| Compound | Space group | Method | Result |
|---|---|---|---|
| SrGaGe | Imm2 | r2SCAN | Bader volume averaged over Sr sites 20.4 Å3; Bader volume averaged over Ga sites 24.3 Å3; Bader volume averaged over Ge sites 29.9 Å3 |
| Zr2PdZn6 | P-3m1 | r2SCAN | Bader volume averaged over Zr sites 16.1 Å3; Bader volume averaged over Pd sites 19.4 Å3; Bader volume averaged over Zn sites 15.4 Å3 |
| Ta3VRu2 | P4/mmm | r2SCAN | Bader volume averaged over Ta sites 15.1 Å3; Bader volume averaged over V sites 11.6 Å3; Bader volume averaged over Ru sites 18.5 Å3 |
| La2HfPt4Ge3 | P-4m2 | r2SCAN | Bader volume averaged over La sites 21.3 Å3; Bader volume averaged over Hf sites 14.7 Å3; Bader volume averaged over Pt sites 23.8 Å3; Bader volume averaged over Ge sites 16.4 Å3 |
| LaRh2GaSi | I4mm | r2SCAN | Bader volume averaged over La sites 21.0 Å3; Bader volume averaged over Rh sites 19.7 Å3; Bader volume averaged over Ga sites 16.0 Å3; Bader volume averaged over Si sites 14.9 Å3 |
| Ca3Mg4Zn4 | Immm | r2SCAN | Bader volume averaged over Ca sites 16.2 Å3; Bader volume averaged over Mg sites 10.8 Å3; Bader volume averaged over Zn sites 42.0 Å3 |
| MnAl2TeO8 | Cmmm | r²SCAN+U | Bader volume averaged over Mn sites 6.6 Å3; Bader volume averaged over Al sites 3.2 Å3; Bader volume averaged over Te sites 8.2 Å3; Bader volume averaged over O sites 11.8 Å3 |
| Ca2Ag9Zn3 | C222 | r2SCAN | Bader volume averaged over Ca sites 13.8 Å3; Bader volume averaged over Ag sites 20.9 Å3; Bader volume averaged over Zn sites 15.1 Å3 |
| Sc4Ir2Cu | R-3m | r2SCAN | Bader volume averaged over Sc sites 11.4 Å3; Bader volume averaged over Ir sites 33.6 Å3; Bader volume averaged over Cu sites 17.7 Å3 |
| BaTi12S16 | Cm | r2SCAN | Bader volume averaged over Ba sites 29.6 Å3; Bader volume averaged over Ti sites 9.5 Å3; Bader volume averaged over S sites 23.6 Å3 |
| C10H22Br2N2 | C2/c | r²SCAN+rVV10 | Bader volume averaged over C sites 8.0 Å3; Bader volume averaged over H sites 5.9 Å3; Bader volume averaged over N sites 10.5 Å3; Bader volume averaged over Br sites 41.8 Å3 |
| CrZrVO6 | P42nm | r²SCAN+U | Bader volume averaged over Cr sites 7.7 Å3; Bader volume averaged over Zr sites 10.0 Å3; Bader volume averaged over V sites 6.2 Å3; Bader volume averaged over O sites 12.2 Å3 |
| ScAu | Pnma | r2SCAN | Bader volume averaged over Sc sites 11.4 Å3; Bader volume averaged over Au sites 28.7 Å3 |
| GdIr2 | Fd-3m | r2SCAN | Bader volume averaged over Gd sites 15.7 Å3; Bader volume averaged over Ir sites 19.2 Å3 |
| K4MgNp3O12 | Im-3m | r²SCAN+U | Bader volume averaged over K sites 17.7 Å3; Bader volume averaged over Mg sites 5.5 Å3; Bader volume averaged over Np sites 13.7 Å3; Bader volume averaged over O sites 15.0 Å3 |
| La2Ni3GaGe4 | P-4m2 | r2SCAN | Bader volume averaged over La sites 20.8 Å3; Bader volume averaged over Ni sites 14.8 Å3; Bader volume averaged over Ga sites 16.2 Å3; Bader volume averaged over Ge sites 18.6 Å3 |